Computed values

1. Sc2ZnAl (space group P4/mmm): HSE06 hybrid DFT density of states within about 0.2 eV of the Fermi level 0.416 states/eV per atom, mean Fermi velocity 4.583 10⁵ m/s, shear modulus (Hill average) 53.58 GPa, Young's modulus (Hill average) 131.5 GPa, elastic constant C11 114.1 GPa, elastic constant C12 60.15 GPa
2. Fe2Co3Ge (space group P-3m1), ε_[0001] = -3%, uniaxial: PBEsol+SOC density of states within about 0.2 eV of the Fermi level 0.865 states/eV per atom, largest spin moment on one atom 2.773 μB, largest orbital moment on one atom, in size 0.063 μB
3. ScTe (scandium monotelluride) (space group P6_3/mmc), +0.8% isotropic strain within the (0001) plane: TM density of states within about 0.2 eV of the Fermi level 0.539 states/eV per atom, energy relative to the unstrained cell 0.414 meV/atom, mean in-plane stress, positive in tension 0.476 GPa
4. Cu4PtAl5 (space group P4/mmm): r2SCAN meta-GGA density of states within about 0.2 eV of the Fermi level 0.228 states/eV per atom
5. WPtAg (space group P4/nmm): HSE06 hybrid DFT density of states within about 0.2 eV of the Fermi level 0.328 states/eV per atom
6. Zr3Au (space group P4/mmm), with the lattice vectors of Nb3Au: DFT-LDA density of states within about 0.2 eV of the Fermi level 1.005 states/eV per atom, mean Fermi velocity 3.772 10⁵ m/s
7. TiZrTaSe6 (space group P3m1), -0.75% isotropic strain within the (0001) plane: HSE12 density of states within about 0.2 eV of the Fermi level 0.253 states/eV per atom
8. Mg2Y2LuIn (space group P-3m1), -0.75% isotropic strain within the (0001) plane: BLYP density of states within about 0.2 eV of the Fermi level 0.854 states/eV per atom, energy relative to the unstrained cell 1.152 meV/atom, mean in-plane stress, positive in tension -0.899 GPa
9. Ti2MoVN4 (space group P3m1): LAK density of states within about 0.2 eV of the Fermi level 0.434 states/eV per atom, spin polarisation near the Fermi level -10.51 %, largest spin moment on one atom 0.952 μB
10. Cu5In (space group C2/m), +3% isotropic strain within the (001) plane: DFT-LDA density of states within about 0.2 eV of the Fermi level 0.316 states/eV per atom, energy relative to the unstrained cell 18.56 meV/atom, mean in-plane stress, positive in tension 7.075 GPa
11. Zr3CN2 (space group Immm): r2SCAN meta-GGA density of states within about 0.2 eV of the Fermi level 0.276 states/eV per atom, Drude plasma energy (mean over directions) 6.811 eV, resistivity times mean free path, ρλ (mean over directions) 9.696 10⁻¹⁶ Ω m²
12. MoSi2-type Au2Al, ε_[110] = +1.6%, uniaxial: r²SCAN+D3(BJ)-ATM density of states within about 0.2 eV of the Fermi level 0.230 states/eV per atom, mean Fermi velocity 12.17 10⁵ m/s, energy relative to the unstrained cell 1.452 meV/atom, uniaxial stress, positive in tension 1.769 GPa